| crystal | space group | functional | remark | result |
|---|---|---|---|---|
| KBaBi | F-43m | PET-MAD-S 1.6 (machine-learned potential) | - | isotropic Poisson ratio (VRH) 0.268; longitudinal sound velocity v<sub>l</sub> (polycrystalline) 2.715 km/s; speed of sound (shear waves, polycrystal) 1.528 km/s; Debye characteristic temperature from elastic data 138.5 K |
| MnZn<sub>6</sub>CoN<sub>2</sub> | I4/mmm, tetragonal | PBEsol | doubtful | isotropic Poisson ratio (VRH) 0.390 |
| CoIrNi<sub>2</sub>Cu<sub>8</sub> | I4/mmm, tetragonal | PBEsol | - | isotropic Poisson ratio (VRH) 0.340; longitudinal sound velocity v<sub>l</sub> (polycrystalline) 5.218 km/s; speed of sound (shear waves, polycrystal) 2.569 km/s; Debye characteristic temperature from elastic data 382.2 K |
| Sr2ScRuO6 | Fm-3m, no. 225 | HSEsol | not the ground state | isotropic Poisson ratio (VRH) 0.259; longitudinal sound velocity v<sub>l</sub> (polycrystalline) 7.556 km/s; speed of sound (shear waves, polycrystal) 4.312 km/s; Debye characteristic temperature from elastic data 617.8 K |
| KRbTe | F-43m, cubic | WC | - | isotropic Poisson ratio (VRH) 0.304; longitudinal sound velocity v<sub>l</sub> (polycrystalline) 2.737 km/s; speed of sound (shear waves, polycrystal) 1.453 km/s; Debye characteristic temperature from elastic data 133.4 K |
| Sr<sub>2</sub>CdTeO<sub>6</sub> | Fm-3m, cubic | PBEsol | - | isotropic Poisson ratio (VRH) 0.342; longitudinal sound velocity v<sub>l</sub> (polycrystalline) 5.610 km/s; speed of sound (shear waves, polycrystal) 2.752 km/s; Debye characteristic temperature from elastic data 382.7 K |
| Mo<sub>2</sub>RhAl | Pmmm, orthorhombic | PBEsol | - | isotropic Poisson ratio (VRH) 0.374; longitudinal sound velocity v<sub>l</sub> (polycrystalline) 5.952 km/s; speed of sound (shear waves, polycrystal) 2.666 km/s; Debye characteristic temperature from elastic data 367.2 K |
| NbAl<sub>7</sub> | Fm-3m, cubic | PBEsol | - | isotropic Poisson ratio (VRH) 0.362; longitudinal sound velocity v<sub>l</sub> (polycrystalline) 6.381 km/s; speed of sound (shear waves, polycrystal) 2.971 km/s; Debye characteristic temperature from elastic data 394.9 K |
| mercuric fluoride | Fm-3m, cubic | PBEsol | - | isotropic Poisson ratio (VRH) 0.426; longitudinal sound velocity v<sub>l</sub> (polycrystalline) 3.649 km/s; speed of sound (shear waves, polycrystal) 1.306 km/s; Debye characteristic temperature from elastic data 182.3 K |
| Sr2Ge | Fm-3m | WC | - | isotropic Poisson ratio (VRH) 0.251; longitudinal sound velocity v<sub>l</sub> (polycrystalline) 3.754 km/s; speed of sound (shear waves, polycrystal) 2.164 km/s; Debye characteristic temperature from elastic data 215.8 K |
| aluminum niobate | F-43m, cubic | PBEsol | - | isotropic Poisson ratio (VRH) 0.401; longitudinal sound velocity v<sub>l</sub> (polycrystalline) 7.581 km/s; speed of sound (shear waves, polycrystal) 3.081 km/s; Debye characteristic temperature from elastic data 361.6 K |
| MgHfIr<sub>2</sub> | Fm-3m, cubic | PBEsol | - | isotropic Poisson ratio (VRH) 0.285; longitudinal sound velocity v<sub>l</sub> (polycrystalline) 4.714 km/s; speed of sound (shear waves, polycrystal) 2.586 km/s; Debye characteristic temperature from elastic data 342.4 K |
| ScHfMo<sub>4</sub> | F-43m, cubic | optB88-vdW | - | isotropic Poisson ratio (VRH) 0.360; longitudinal sound velocity v<sub>l</sub> (polycrystalline) 5.290 km/s; speed of sound (shear waves, polycrystal) 2.475 km/s; Debye characteristic temperature from elastic data 315.9 K |
| LaYRhGe | Amm2, orthorhombic | PBEsol | - | isotropic Poisson ratio (VRH) 0.327; longitudinal sound velocity v<sub>l</sub> (polycrystalline) 4.174 km/s; speed of sound (shear waves, polycrystal) 2.116 km/s; Debye characteristic temperature from elastic data 248.2 K |
| platinum disulfide | Fd-3m, cubic | r2SCAN | - | isotropic Poisson ratio (VRH) 0.283; longitudinal sound velocity v<sub>l</sub> (polycrystalline) 3.820 km/s; speed of sound (shear waves, polycrystal) 2.102 km/s; Debye characteristic temperature from elastic data 253.5 K |
| Mg<sub>2</sub>ZnSi | Amm2, orthorhombic | PBEsol | - | isotropic Poisson ratio (VRH) 0.266; longitudinal sound velocity v<sub>l</sub> (polycrystalline) 5.675 km/s; speed of sound (shear waves, polycrystal) 3.204 km/s; Debye characteristic temperature from elastic data 401.1 K |